Simulation summary

PrCeO2Te [I4mm]
functional: r²SCAN
Ce-site m_spin magnitude (incl. SOC, excl. Pr 4f moments): 0.88 μ_B
net spin magnetic moment with SOC, excluding the Pr 4f moments: 0.99 μB per formula unit